Simulation summary

an As dangling bond (backed by one Al, one Ga and one In) near the interface of Al₂O₃ on As-terminated In₀.₅Ga₀.₅As(001) (1.1 Å into the In0.5Ga0.5As from interface 1, the upper As-terminated (001) face of In0.5Ga0.5As against Al2O3, total charge 0, reaction: among the atoms of As• + H2O, a step that breaks O-H and forms As-H) was studied in LC-ωPBE (remark: one path at one site in one model; may include a change elsewhere in the stack; not checked against measurements), where its energy of the reaction-path starting point relative to the neutral dangling bond and H₂O at infinite separation equals -0.55 eV.
a Si dangling bond (backed by two Si and one O) near the interface of HfO2/SiO2 on Si(001) (0.5 Å into the Si from interface 4, the lower (001) face of Si against SiO2, total charge 0, reaction: Si• + H2O → Si-OH + H) was studied in LC-ωPBE (remark: one path at one site in one model; the molecule starts bonded to another atom; the released atom ends up bonded, not free; not checked against measurements), where its energy of the reaction-path starting point relative to the neutral dangling bond and H₂O at infinite separation equals -1.19 eV.
a near-interface Ge dangling bond with three Ge back-bonds at GeO₂/Ge(001) (1.5 Å into the Ge from interface 2, total charge 0, reaction: Ge• + H2O → Ge-OH + H) was studied in HSE06 (remark: one path at one site in one model; the released atom ends up bonded, not free; an end point may not be fully relaxed; not checked against measurements), where its energy of the reaction-path starting point relative to the neutral dangling bond and H₂O at infinite separation equals 0.19 eV.
Within LC-ωPBE, a Si dangling bond (three C back bonds) near the interface of SiO₂ with the polar faces of 4H-SiC (0.8 Å into the 4H-SiC from interface 1, the Si face, (0001), of 4H-SiC against SiO2, total charge 0, reaction: Si• + H2O → Si-OH + H) (remark: one path at one site in one model; the released atom ends up bonded, not free; not checked against measurements) is found to have an energy of the reaction-path starting point relative to the neutral dangling bond and H₂O at infinite separation of -0.28 eV, a transition-state energy relative to the isolated neutral dangling bond and gas-phase H₂O of 1.06 eV and a final-state energy, E_FS, with the bare neutral dangling bond and H₂O in the gas phase as the energy zero of -1.91 eV.
A Si dangling bond (backed by two Si and one Ge, a model of the Pb1 centre) near the interface of SiO₂ on strained Si₀.₇₅Ge₀.₂₅(001), lattice-matched in-plane to Si (1.0 Å into the Si0.75Ge0.25 from interface 1, total charge 0, reaction: Si• + H2O → Si-OH + H) was studied in RPBE (remark: one path at one site in one model; the released atom ends up bonded, not free; an end point may not be fully relaxed; not checked against measurements), where its energy of the reaction-path starting point relative to the neutral dangling bond and H₂O at infinite separation equals 0.17 eV, its transition-state energy relative to the isolated neutral dangling bond and gas-phase H₂O equals 2.14 eV and its final-state energy, E_FS, with the bare neutral dangling bond and H₂O in the gas phase as the energy zero equals 0.40 eV.
Si_2O≡Si dangling bond near the Si(001)/Al₂O₃ interface (0.6 Å into the Si from interface 1, the upper (001) face of Si against Al2O3, total charge 0, reaction: Si• + H2O → Si-OH + H) was studied in LC-ωPBE (remark: one path at one site in one model; the released atom ends up bonded, not free; an end point may not be fully relaxed; the path dips below its start; not checked against measurements), where its energy of the reaction-path starting point relative to the neutral dangling bond and H₂O at infinite separation equals -0.02 eV.
a Si dangling bond (backed by two Si and one Ge) near the interface of HfO2/SiO2 on Si0.75Ge0.25(001) strained to Si (0.4 Å into the Si0.75Ge0.25 from interface 1, the upper (001) face of Si0.75Ge0.25 against SiO2, total charge 0, reaction: Si• + H2O → Si-OH + H) was studied in HISS (remark: one path at one site in one model; the released atom ends up bonded, not free; the start differs between HSE06 and r2SCAN; not checked against measurements), where its energy of the reaction-path starting point relative to the neutral dangling bond and H₂O at infinite separation equals -0.10 eV.